compound, symmetry, system, measured, functional, result
Lu2MnPt2 intermetallic, #127, -, -, r²SCAN, largest atomic moment 4.21 μB; magnetisation 0.00 T; size of the spin polarisation at Fermi level 0.0 %; lead of parallel spins over the best other order -101 meV per magnetic atom
yttrium iron phosphide YFe2P2, #139, -, -, r²SCAN, density 6.27 g/cm³; energy above competing phases 53 meV/atom; cohesive energy 4.94 eV/atom; states at Fermi level 0.36 per eV per atom
strontium lutetium hafnium oxide SrLu2HfO6, #4, non-spin-polarized, -, r²SCAN, computed least direct gap 5.21 eV
FeCoAl intermetallic, #164, -, -, r²SCAN, net magnetic moment 1.20 μB per atom
thallium samarium telluride Tl5SmTe4, #2, -, -, r2SCAN+rVV10, formation energy -0.67 eV per atom
ordered Hf0.5Ti1.5B2C, #194, non-spin-polarized, -, r²SCAN, density 6.70 g/cm³; cohesive energy 7.07 eV/atom; states at Fermi level 0.157 per eV per atom
lead zinc fluoride PbZnF6, #148, -, -, r2SCAN+rVV10, formation energy -2.13 eV per atom
sodium chromium oxide NaCr2O4, #12, -, -, PBE, density 3.87 g/cm³; energy above competing phases 37 meV/atom; cohesive energy 5.04 eV/atom; states at Fermi level 0.38 per eV per atom
zinc-blende GaAs, F-43m, -, "band gap 1.42 eV (sphalerite, 298 K)", r2SCAN+rVV10, computed least direct gap 1.03 eV
TiTcAl2 intermetallic, #225, -, -, r²SCAN, density 5.62 g/cm³; cohesive energy 4.90 eV/atom; states at Fermi level 0.53 per eV per atom
cesium cobalt sulfide Cs3CoS3, #12, -, -, r²SCAN, largest atomic moment 2.57 μB; magnetisation 0.00 T; lead of parallel spins over the best other order -8 meV per magnetic atom
Na3Mg2SbO6, #12, -, -, G₀W₀@r2SCAN, "computed excess of the least direct gap over the band gap by G0W0, before the exciton 0.12 eV"